Calculated properties

Compound	Symmetry	System	Method	Remark	Result
In3PSb2	I4/mmm	at 3 GPa	r2SCAN	-	density of states within about 0.2 eV of the Fermi energy 0.517 states/eV per atom
orthorhombic MoNbN2	Pmm2	-	r2SCAN+rVV10	-	density of states within about 0.2 eV of the Fermi energy 0.379 states/eV per atom
TbH2	Fm-3m	-	LDA (VWN)	not the ground state; doubtful: the cells may differ in a second way, such as a distortion that only some of them made, so their differences needn't come from the stated change	density of states within about 0.2 eV of the Fermi energy 3.850 states/eV per atom
orthorhombic NiFeB	Ima2	-	PBEsol	-	density of states within about 0.2 eV of the Fermi energy 0.792 states/eV per atom; spin polarization near the Fermi level -33.90 %; maximum spin magnetic moment on a single atom 1.814 μ_B